Calculated properties

crystal	space group	case	method	remark	result
monoclinic HfO2	P21/c	Sn on Hf's site next to interstitial O, charge +1, spin 1/2, about C1 symmetry, nucleus: O with 1 O at 1.37 Å, 2 Hf at 2.16 to 2.26 Å and 1 Sn at 2.40 Å, 1.37 Å from the atom with the most spin	r2SCAN on HSE06 geometries	in a test radical the isotropic part was over 25% off the all-electron value	Fermi contact hyperfine coupling a_iso of ¹⁷O -24.1 MHz; axial component of the ¹⁷O hyperfine tensor, (A∥ − A_iso)/2 -29.8 MHz
alpha-Al2O3	R-3c	N on O's site next to interstitial Cu, charge +2, spin 1, about C1 symmetry, nucleus: O with 1 Cu at 1.93 Å and 4 Al at 1.93 to 2.09 Å, 1.93 Å from the atom with the most spin, mean of 2 alike	PBEsol on HSE06 geometries	-	Fermi contact hyperfine coupling a_iso of ¹⁷O -19.5 MHz; axial component of the ¹⁷O hyperfine tensor, (A∥ − A_iso)/2 -13.4 MHz; spin density integrated over the atom's Voronoi cell 0.156 electrons